crystal & space group & system & theory & remark & result \\
\hline
Co$_2$PdFe$_4$ & I4mm, tetragonal & +1.6% biaxial strain in the (110) plane, other dimensions held & r²SCAN & - & electronic density of states near the Fermi level (within about 0.2 eV) 0.518 states/eV per atom; electron spin polarization in an energy window around E$_F$ -51.67 %; largest atomic spin magnetic moment 3.161 μB; strain energy E$_s$ 7.824 meV atom⁻¹; mean in-plane stress σ$_∥$ (positive = tensile) 6.211 GPa \\
BaLuCuFeO$_5$ & P4mm, tetragonal & - & r²SCAN & not the ground state & electronic density of states near the Fermi level (within about 0.2 eV) 0.111 states/eV per atom; electron spin polarization in an energy window around E$_F$ 32.26 %; largest atomic spin magnetic moment 3.992 μB \\
CaIn$_2$Sb & P4/mmm, tetragonal & on the lattice of CaIn2Bi & sX-LDA & - & electronic density of states near the Fermi level (within about 0.2 eV) 0.416 states/eV per atom \\
In & I4/mmm, tetragonal & +3% uniaxial strain along [001] & HSE12 & - & electronic density of states near the Fermi level (within about 0.2 eV) 0.363 states/eV per atom; Fermi-surface average of v$_F$ 18.47 10⁵ m/s \\
MgTaPd$_2$ & Cmmm, orthorhombic & on the lattice of MgZrPd2 & r²SCAN & - & electronic density of states near the Fermi level (within about 0.2 eV) 0.705 states/eV per atom \\
InBi & P4/mmm & at 2 GPa & GGA-PBEsol & - & electronic density of states near the Fermi level (within about 0.2 eV) 0.566 states/eV per atom \\
IrCo$_3$ & Imm2, orthorhombic & +0.8% biaxial strain in the (001) plane & GGA-PBEsol & - & electronic density of states near the Fermi level (within about 0.2 eV) 1.097 states/eV per atom; Fermi-surface average of v$_F$ 2.758 10⁵ m/s; electron spin polarization in an energy window around E$_F$ -17.73 %; largest atomic spin magnetic moment 1.684 μB; strain energy E$_s$ 2.208 meV atom⁻¹; mean in-plane stress σ$_∥$ (positive = tensile) 3.989 GPa \\
MAX-phase Ti$_2$AlN & - & +1.5% biaxial strain in the (11-20) plane & BLYP & - & electronic density of states near the Fermi level (within about 0.2 eV) 0.487 states/eV per atom \\
VCu & P4/mmm, tetragonal & on the lattice of VRh & M06-SX & - & electronic density of states near the Fermi level (within about 0.2 eV) 0.457 states/eV per atom; Fermi-surface average of v$_F$ 9.215 10⁵ m/s \\
Lu$_2$BiO$_2$ & I4/mmm, tetragonal & - & HSE & - & electronic density of states near the Fermi level (within about 0.2 eV) 0.087 states/eV per atom \\
CsCl-type PdAl & - & +1.6% biaxial strain in the (001) plane & HSE & - & electronic density of states near the Fermi level (within about 0.2 eV) 0.261 states/eV per atom; Fermi-surface average of v$_F$ 12.69 10⁵ m/s \\
CeCuPb & P6$_3$/mmc, hexagonal & - & PBEsol+SOC & - & electronic density of states near the Fermi level (within about 0.2 eV) 2.826 states/eV per atom; largest atomic spin magnetic moment 0.729 μB; largest orbital moment magnitude on any atom 0.581 μB \\